Simulation summary

When neutral Au_i in YAu2Si2 (space group I4/mmm) (25-atom cell, from the pure elements) is calculated with SOGGA (remark: doubtful: it includes the strain energy of another functional's geometry), the formation energy E_f is 1.92 eV.